Computed values

## Zr₄Sc₂GaTe₂ in Amm2
PET-OMat-S (machine-learned potential) results
transverse acoustic velocity vT in polycrystalline form: 2.731 km/s
θD from the mean sound velocity: 323.9 K